Computed values

cubic diamond (C), substitutional Al adjacent to substitutional B, charge -1, spin 1/2, about C3v symmetry; r2SCAN on HSE06 geometries; total aluminum spin population: 0.17 electrons; total boron spin population: 0.47 electrons; total carbon spin population: 0.36 electrons
Mn_5/SiO2(101) (α-cristobalite, 2.4 OSiMe3 nm⁻², 2.4 OH nm⁻²), lowest form found, unreacted with the surface; rev-vdW-DF2 (remark: the same calculation in r2SCAN+rVV10 missed its lab check; an atom lies within the surface; may include a change of the surface itself; includes the cost of raising sunken adatoms to the surface; rests on an intact structure that is metastable against reacting with the surface); Eb/n relative to isolated adatoms (positive = attractive): 1.15 eV; single-atom removal energy, referenced to an isolated adatom on the surface: 2.08 eV
ScAl7N8 (Cm), interstitial Mn, an ordered alloy; HSE06 (remark: a lower state may be missing; this method missed its lab check); highest stable charge state: 4 e; minimum stable charge q_min: -1 e
the aqueous oxidation of the Si-Si bond of SiH2F-SiH3 (a cluster model of silicon) by ClO⁻, 3 further explicit waters, etchant at 1 mol/L, an alternative to the lowest path found, multistep oxidation; r2SCAN-D4/SMD//B3LYP-D4 (remark: this method missed its lab check; only the oxidant's O transfer was searched, and its Cl transfer may be much faster); Gibbs free energy barrier at 25 °C (largest rise from the reactants or any preceding minimum): 39.3 kJ mol⁻¹